First-principles data

YNaSe2 in R-3m, ε_biax = -1.6% in the (0001) plane | PET-OMAD-S (machine-learned potential) | mean atomic volume 24.5 Å3/atom
defect chalcopyrite CdAl2S4 in I-4 | HSE06@PBE | calculated energy gap 4.00 eV; vs measured: band gap 4.2 eV (tetragonal, approximate)
Al2CuIr in P4/mmm, cell parameters taken from NiCuAl2 | GGA-PBE | calculated energy gap 0.00 eV
AlB2-type NbB2 in P6/mmm, +0.5% uniaxial strain along [0001] | MACE-MPA-0 (machine-learned potential) (remark: without LO-TO splitting) | highest-frequency Γ mode without LO–TO splitting 763 cm⁻¹
WMoN2 in P-6m2 | PET-OMat-S (machine-learned potential) | enthalpy of formation -0.31 eV/atom
MgGeN2 in P3m1 | LDA (remark: doubtful: the gap is so narrow that the bands may be inverted) | CBM effective mass 0.11 m_e
ZnCd2S3 in P3m1 | PET-OMAD-S (machine-learned potential) (remark: without LO-TO splitting) | highest-frequency Γ mode without LO–TO splitting 323 cm⁻¹
Ga2ScCu3O6 in C2/m | PET-OMAD-S (machine-learned potential) | bulk modulus 154 GPa